First-principles data

Y2CoVN4 [C2/m] | r2SCAN | formation energy: -1.3 eV per atom